| crystal | method | remark | result |
|---|---|---|---|
| largely disordered PtTi electrode on a-HfSiO4, interfacial oxygen 4.5 nm⁻² | r²SCAN | a learned potential made the glass | work function of the parted electrode 4.288 eV |
| crystalline Ti3MoN4 electrode on a-ZrO2, interfacial oxygen 7 nm⁻² | r²SCAN | a learned potential made the glass | work function of the parted electrode 6.204 eV |
| crystalline ReTa electrode on a-Al2O3, interfacial oxygen 7 nm⁻² | r²SCAN | a learned potential made the glass | work function of the parted electrode 5.422 eV; unrelaxed work of separation 2.590 J/m² |
| crystalline Zr3TaN4 electrode on a-ZrO2, interfacial oxygen 2 nm⁻² | r²SCAN | a learned potential made the glass | work function of the parted electrode 4.658 eV; unrelaxed work of separation 4.351 J/m² |
| crystalline TiAlN2 on amorphous HfO2 with 7 O/nm² between them | r²SCAN | a learned potential made the glass | work function of the parted electrode 6.354 eV |
| Pt3Sc electrode on a-ZrO2 | r²SCAN | a learned potential made the glass | work function of the parted electrode 3.847 eV; unrelaxed work of separation 2.670 J/m² |
| Ga3Ti electrode on a-Al2O3 | r²SCAN | a learned potential made the glass | work function of the parted electrode 4.217 eV; unrelaxed work of separation 0.901 J/m² |
| Zr3Mo electrode on a-HfO2 | r²SCAN | a learned potential made the glass | work function of the parted electrode 3.432 eV; unrelaxed work of separation 3.654 J/m² |